| Compound | Symmetry | Functional | Result |
|---|---|---|---|
| orthorhombic KCuS | Cmcm, orthorhombic | r2SCAN+rVV10 | formation enthalpy -0.85 eV per atom |
| trigonal InSiS₃ | P3̄1m, trigonal | HSE06 | calculated minimum direct band gap 2.93 eV; calculated Eg^SOC 2.11 eV |